Computed values

| compound | functional | remark | reaction barrier referenced to the separately adsorbed reactants [eV] |
|---|---|---|---|
| the reaction cyclo[C(CH3)CH(O)CHCHCH]* + O* → cyclo[C(CH3)CH(O)CHCCH]* + OH* on Ir(100) | rev-vdW-DF2 | this method missed its lab check; the barrier may be too low, as DFT didn't follow the whole path | 1.24 |